Computed values

Compound & System & Method & Remark & In 3d core-level shift (CLS) from the mean In binding energy in the pristine film [eV] \\
\hline
amorphous InGaZnO4 of low density (4.75 g/cm³) & In atom (with a share of the trapped electrons; neighbours O at 2.11, 2.21, 2.24 and 2.25 Å; nearest metal Zn at 2.58 Å; 1.52 Å from the defect) at an O vacancy (charge 0; the missing O was bonded to 1 In, 1 Ga and 1 Zn; nearest metals In at 1.5 Å, Zn at 1.7 Å, Ga at 2.7 Å, Zn at 2.9 Å and Zn at 3.5 Å) & HSE06 ΔSCF on r2SCAN geometries & not checked against measurements; a learned potential made the glass; includes a lasting rearrangement of the glass & -1.17 \\